Compound; System; Method; Remark; Result
CH3N(CH)CH2CN(CH2)CH3 adsorbed on Co(0001); -; r2SCAN+rVV10//rev-vdW-DF2; "the same calculation in rev-vdW-DF2 missed its lab check; its magnetic state may differ from rev-vdW-DF2's"; energy of formation from CH4(g), NH3(g) and H2(g) 7.29 eV
NH on the (111) surface of nickel; -; r2SCAN+rVV10//rev-vdW-DF2; the same calculation in rev-vdW-DF2 missed its lab check; formation energy with NH3(g) and H2(g) as reference states -0.22 eV
CH3CH on the (321) surface of molybdenum; -; RPBE//rev-vdW-DF2; the same calculation in rev-vdW-DF2 missed its lab check; formation energy with CH4(g) and H2(g) as reference states 1.72 eV
interstitial Cl in amorphous In-Zn oxide (In:Zn = 5:1); at a site where it rests at charge -1 as a chloride ion, with Cl bonded to In at 2.64 Å, In at 2.92 Å, Fermi level at the conduction band minimum, against ½Cl2; DD-PBE0; "a learned potential made the glass; not checked against measurements; one site in one model"; charged-state formation energy (q = -1) -0.07 eV
CH3NCH adsorbed on Si-terminated Mo5Si3(110); -; rev-vdW-DF2; this method missed its lab check; energy of formation from CH4(g), NH3(g) and H2(g) 1.48 eV
fluorine interstitial defect in amorphous In-Ga-Zn oxide of metal composition In:Ga:Zn = 2:1:1; site where it relaxes to a fluoride ion in charge state -1, F coordinated to two Zn atoms at 1.96 and 2.03 Å, EF at the CBM, relative to ½F2; HSE06 (relaxed in HSE06); "a learned potential made the glass; not checked against measurements; one site in one model"; charged-state formation energy (q = -1) -3.02 eV
SiF on Si-terminated CoSi2(111); -; RPBE//rev-vdW-DF2; the same calculation in rev-vdW-DF2 missed its lab check; energy of formation from HF(g), SiH4(g) and H2(g) -1.50 eV
hydrogen interstitial near the heterointerface of an amorphous HfO2 film on amorphous InGa3Zn2O8; amorphous InGa3Zn2O8 layer, 4.9 Å away from interface 1, bonded to 1 oxygen when the charge is +1, and to 1 gallium and 1 zinc when it is -1, Fermi level at the top of the valence band of amorphous InGa3Zn2O8, with respect to H2 molecules; r2SCAN; "one site in one model; not checked against measurements"; ΔHf (q = -1) 3.05 eV
H_i near the amorphous SiO2/amorphous InGaZnO4 interface, model 2; 0.4 Å from interface 2 in a-SiO2, bonded to 1 O for q = +1 and to 1 Zn for q = -1, EF at the VBM of a-InGaZnO4, relative to H2 molecules; HISS; "one site in one model; its depth differs with its charge; not checked against measurements"; "ΔHf (q = +1) -3.96 eV; ΔHf (q = -1) 3.96 eV"
N on O's site in amorphous In-Ga oxide (In:Ga = 1:1); at an O site originally bonded to In at 2.05 Å, In at 2.06 Å, In at 2.09 Å, Fermi level at the conduction band minimum, against ½N2 and ½O2; HSE06; "a learned potential made the glass; not checked against measurements, and a related check on crystals missed; a single hole may be bound too weakly; one site in one model"; charged-state formation energy (q = 0) 4.65 eV
adsorbed CH3N(CH3)CH2CN(CH2)CH3 on Al/Co-terminated CoAl(110); -; rev-vdW-DF2; this method missed its lab check; energy of formation from CH4(g), NH3(g) and H2(g) 5.25 eV
adsorbed Ir(CH2CHCH2)2 on Al/Ir-terminated IrAl(110); -; r2SCAN+rVV10//rev-vdW-DF2; "the same calculation in rev-vdW-DF2 missed its lab check; a bond is so stretched that an adsorbate may be little more than its pieces; some starts fell apart, so it may be short-lived"; formation energy with Ir(s), CH4(g) and H2(g) as reference states 5.66 eV
fluorine interstitial defect in amorphous In-Ga-Zn oxide of metal composition In:Ga:Zn = 1:3:2; site where it relaxes to a fluoride ion in the -1 charge state, F coordinated to Ga (1.98 Å) and In (2.37 Å), Fermi level at the CBM, relative to ½F2; r2SCAN; "a learned potential made the glass; not checked against measurements; one site in one model"; charged-state formation energy (q = -1) -2.95 eV
Mo(NH)Cl2 adsorbate on the mixed molybdenum/nitrogen termination of beta-Mo2N(001); -; rev-vdW-DF2; this method missed its lab check; formation energy ΔEf with respect to solid molybdenum and gaseous HCl, NH3 and H2 -3.33 eV
CHCHC(O)CHCCHC on the (0001) surface of ruthenium; -; r2SCAN+rVV10//rev-vdW-DF2; the same calculation in rev-vdW-DF2 missed its lab check; energy of formation from CH4(g), H2O(g) and H2(g) 6.95 eV
an O vacancy near the interface of SiO2 on Si3N4; 1.4 Å into the amorphous SiO2 from interface 2, at a site bonded to 2 Si, Fermi level at the VBM of amorphous Si3N4, against O2 molecules; r2SCAN; "one site in one model; the defect moves or rebonds away from this site; not checked against measurements"; ΔHf (q = 0) 5.78 eV
interstitial C near the interface of SiO2 on the polar faces of 4H-SiC; 2.4 Å into the 4H-SiC from interface 2, the C face, (000-1), of 4H-SiC against SiO2, bonded to 2 C at charge +2, bonded to 2 C + 2 Si at charge -2, Fermi level at the VBM of 4H-SiC, against graphite; HISS; "one site in one model; not checked against measurements"; "ΔHf (q = +2) 0.44 eV; ΔHf (q = +1) 1.76 eV; ΔHf (q = 0) 3.40 eV; ΔHf (q = -1) 6.59 eV; ΔHf (q = -2) 10.27 eV"
adsorbed CH2C(N)NH on Ni/Si-terminated NiSi(111); -; rev-vdW-DF2; this method missed its lab check; energy of formation from CH4(g), NH3(g) and H2(g) 1.44 eV
interstitial H in amorphous In-Ga-O with an In/Ga atomic ratio of 1/5; mean over sites, EF = Ec, versus ½H2; DD-PBE0; "a learned potential made the glass; not checked against measurements; some of its traps are shallow in r2SCAN, and may ionise in a larger cell"; charged-state formation energy (q = -1) 0.05 eV
SiBr2N(CH3)2 adsorbate on the silicon-terminated (112) face of tetragonal-phase WSi2; -; RPBE//rev-vdW-DF2; the same calculation in rev-vdW-DF2 missed its lab check; formation energy against CH4(g), NH3(g), SiH4(g), HBr(g) and H2(g) 0.16 eV
BBB adspecies on the Al termination of CuAl2(001) (theta phase); -; rev-vdW-DF2; this method missed its lab check; formation energy with BH3(g) and H2(g) as reference states -1.47 eV
CC(O)CHCO on the (211) surface of rhodium; -; RPBE//rev-vdW-DF2; the same calculation in rev-vdW-DF2 missed its lab check; energy of formation from CH4(g), H2O(g) and H2(g) 6.71 eV
fluorine interstitial defect in amorphous In-Ga-Zn oxide of metal composition In:Ga:Zn = 5:1:6; site where it relaxes to a fluoride ion in the -1 charge state, F coordinated to In (2.09 Å) and Zn (2.09 Å), Fermi level at the CBM, relative to ½F2; HSE06; "a learned potential made the glass; not checked against measurements; one site in one model"; charged-state formation energy (q = -1) -2.99 eV
CHNH2 adsorbed on Al-terminated γ-TiAl(110); -; r2SCAN+rVV10//rev-vdW-DF2; "the same calculation in rev-vdW-DF2 missed its lab check; the slab's lower magnetic state isn't used"; energy of formation from CH4(g), NH3(g) and H2(g) 1.15 eV